## In3GaP4 (space group P-43m), gap: name G₀W₀ from r²SCAN gap 1.662 direct_gap 1.662, wavelength: 589
Independent particles on r2SCAN's bands results
photon energy at which absorption reaches 1 per μm: 1.70 eV
long-wave refractive index by independent particles: 3.00